Calculated properties

| Compound | Symmetry | Case | Functional | Remark | Surface formation energy [J/m2] | experiment |
|---|---|---|---|---|---|---|
| Pd<sub>2</sub>Au<sub>3</sub>Ag | C2/m, #12 | (100) surface plane, t<sub>film</sub> = 11.6 Å | EAM (force field) | - | 1.10 | - |
| potassium tetrafluorogallate (KGaF<sub>4</sub>) | I-4m2, #119 | (100) surface plane, t<sub>film</sub> = 11.2 Å | LDA | doubtful: it includes the strain energy of another functional's geometry | 0.11 | - |
| Ni<sub>2</sub>GeSi | Pmm2, #25 | (110) surface plane, t<sub>film</sub> = 6.8 Å | LDA | doubtful: it includes the strain energy of another functional's geometry | 1.27 | - |
| HfPdBi | I4mm, #107 | (110) surface plane, t<sub>film</sub> = 14.3 Å | PET-OMat-S (machine-learned potential) | - | 0.91 | - |
| MgZnO<sub>2</sub> | P3m1, #156 | (11-20) surface plane, t<sub>film</sub> = 9.8 Å | PET-MAD-S 1.6 (machine-learned potential) | - | 1.35 | - |
| corundum-type indium(III) oxide | R-3c, #167 | (0001) surface plane, t<sub>film</sub> = 14.6 Å | revPBE | doubtful: it includes the strain energy of another functional's geometry | 0.98 | - |
| Al<sub>3</sub>NPSb | Cm, #8 | (010) surface plane, t<sub>film</sub> = 3.6 Å | r²SCAN | - | 0.47 | - |
| defect stannite zinc indium selenide | - | (101) surface plane, t<sub>film</sub> = 10.2 Å | PET-MAD-S 1.6+D3(BJ) (machine-learned potential) | - | 0.65 | - |
| Fe<sub>3</sub>Pd | Cmmm, #65 | (010) surface plane, t<sub>film</sub> = 6.3 Å | PBE | - | 1.78 | - |
| ZnHfO<sub>3</sub> | R3c, #161 | (11-20) surface plane, t<sub>film</sub> = 5.3 Å | PET-OMat-S (machine-learned potential) | - | 1.19 | - |
| theta-CuGa<sub>2</sub> | - | (001) surface plane, t<sub>film</sub> = 5.8 Å | LDA | doubtful: it includes the strain energy of another functional's geometry | 1.17 | - |
| InAlPSb | P3m1, #156 | (11-20) surface plane, t<sub>film</sub> = 6.4 Å | PET-OMat-S (machine-learned potential) | - | 0.48 | - |
| TiNiSi2 | Pmn21 | (100) surface, 5.7 Å film | SevenNet-l3i5 (machine-learned potential) | - | 1.30 | - |
| gold (Au) | I4/mmm, #139 | (001) surface plane, t<sub>film</sub> = 8.6 Å | PBEsol | - | 1.41 | Au (fcc, Fm-3m): mean surface energy 1.4 J/m² (solid surface tension) |
| LaTaN<sub>2</sub>F<sub>2</sub> | Cmc2<sub>1</sub>, #36 | (110) surface plane, t<sub>film</sub> = 7.5 Å | PBE | - | 0.79 | - |
| Ga2Pd2Ce | P4/nmm, no. 129 | (100) face, d_slab = 4.2 Å | MACE-MPA-0 (machine-learned potential) | - | 0.99 | - |